Simulation summary

Calculations on BiEu2Na3S6 in #12 with PBEsol yield an average nearest-neighbor distance around Eu (CN = 6) of 2.784 Å and an average nearest-neighbor distance around Bi (CN = 6) of 2.798 Å.